DFT results

[r²SCAN+rVV10] Ca₇Bi₃N₂ in No. 139: plasma frequency = 2.03 eV, rms Fermi velocity = 3.84 ×10⁵ m/s, resistivity times mean free path = 47.0 ×10⁻¹⁶ Ω m², lowest plasma frequency = 1.39 eV, highest plasma frequency = 2.28 eV, resistivity times mean free path along best axis = 37.3 ×10⁻¹⁶ Ω m²
[r2SCAN] Sc3Pd5 in Cmmm: interband ε2 (0.5 eV) = 69, interband ε2 (0.75 eV) = 49, interband ε2 (1 eV) = 27, interband ε2 (1.25 eV) = 22, interband ε2 (1.5 eV) = 19, interband ε2 (2 eV) = 17